Simulation summary

According to HSE06 on r2SCAN geometries, a Zn atom (bonded to 4 O; to 3 O without the defect; 2.45 Å from the defect) at interstitial H (charge -1; as a hydroxyl; nearest metals Zn at 2.5 Å, In at 2.5 Å, In at 2.6 Å, Zn at 2.6 Å and In at 3.6 Å) in amorphous InGaZnO4 of low density (5.24 g/cm³) (remark: such values missed their lab check; a learned potential made the glass; metals trap two of the electrons, and in HSE06 such forms are almost never as stable as charge +1; includes a lasting rearrangement of the glass) has a quadrupole coupling C_Q of ⁶⁷Zn of -12.9 MHz.
According to LAK on r2SCAN geometries, a Zn atom (bonded to 4 O; 2.91 Å from the defect) at an O vacancy holding one H (charge +1; as H on metal; the missing O was bonded to 2 Ga and 2 Zn; nearest metals Ga at 1.7 Å, Zn at 2.5 Å, Zn at 2.7 Å, Zn at 3.4 Å and Ga at 3.6 Å) in amorphous Ga-Zn mixed oxide with a molar Ga-to-Zn ratio of 1:2 (remark: such values missed their lab check; a learned potential made the glass; includes a lasting rearrangement of the glass) has a quadrupole coupling C_Q of ⁶⁷Zn of 35.2 MHz.
At the HSE06 on r2SCAN geometries level, a Zn atom (bonded to 4 O; 3.55 Å from the defect) at an O vacancy holding two H (charge 0; as two H on metals; the missing O was bonded to 2 In and 2 Ga; nearest metals Ga at 1.7 Å, Ga at 2.2 Å, In at 2.4 Å, In at 2.4 Å and Zn at 3.6 Å) in amorphous In-Ga-Zn oxide (In:Ga:Zn = 4:2:3) (remark: such values missed their lab check; a learned potential made the glass) shows a quadrupole coupling C_Q of ⁶⁷Zn of -24.8 MHz.
According to r²SCAN, a Zn atom (bonded to 5 O; to 4 O without the defect; 2.76 Å from the defect) at interstitial H (charge -1; as a hydroxyl; nearest metals Zn at 2.3 Å, Zn at 2.4 Å, Zn at 2.8 Å, Zn at 2.8 Å and In at 2.8 Å) in amorphous In-Ga-Zn oxide (In:Ga:Zn = 5:1:6) (remark: such values missed their lab check; a learned potential made the glass; it may ionize in a larger cell; metals trap two of the electrons, and in HSE06 such forms are almost never as stable as charge +1; includes a lasting rearrangement of the glass) has a quadrupole coupling C_Q of ⁶⁷Zn of 9.4 MHz and a field-gradient asymmetry η of 0.76.
According to r²SCAN, a Zn atom (bonded to 4 O; 3.36 Å from the defect) at interstitial H (charge -1; as H on metal; nearest metals Zn at 1.6 Å, Zn at 1.8 Å, Zn at 1.9 Å, Zn at 3.3 Å and Zn at 3.4 Å) in amorphous Ga-Zn oxide (Ga:Zn = 1:5) (remark: such values missed their lab check; a learned potential made the glass; usually not the lowest form at this charge) has a quadrupole coupling C_Q of ⁶⁷Zn of -7.5 MHz and a field-gradient asymmetry η of 0.78.
According to HSE06 on r2SCAN geometries, a Zn atom (bonded to 4 O at 1.95 to 2.04 Å) in amorphous In-Ga-Zn oxide (In:Ga:Zn = 1:1:4) (defect-free, quenched sample 4) (remark: such values missed their lab check; a learned potential made the glass) has a quadrupole coupling C_Q of ⁶⁷Zn of 20.2 MHz.
According to LAK on r2SCAN geometries, a Zn atom (bonded to 4 O; 3.87 Å from the defect) at an O vacancy (charge +2; the missing O was bonded to 1 Ga and 3 Zn; nearest metals Zn at 2.0 Å, Zn at 2.5 Å, Zn at 2.7 Å, Ga at 2.8 Å and Ga at 3.1 Å) in amorphous In-Ga-Zn-O (In:Ga:Zn = 1:3:6) (remark: such values missed their lab check; a learned potential made the glass; includes a lasting rearrangement of the glass) has a quadrupole coupling C_Q of ⁶⁷Zn of -24.5 MHz.
At the r²SCAN level, a Zn atom (neighbours O at 1.89 and 1.97 Å; H at 1.59 Å; nearest metal Ga at 3.01 Å; 1.59 Å from the defect) at interstitial H (charge -1; as H on metal; nearest metals Zn at 1.6 Å, In at 2.3 Å, In at 2.6 Å, Ga at 3.4 Å and In at 3.6 Å) in amorphous In-Ga-Zn-O (In:Ga:Zn = 2:2:1) (remark: such values missed their lab check; a learned potential made the glass; usually not the lowest form at this charge) shows a quadrupole coupling C_Q of ⁶⁷Zn of 53.8 MHz and a field-gradient asymmetry η of 0.25.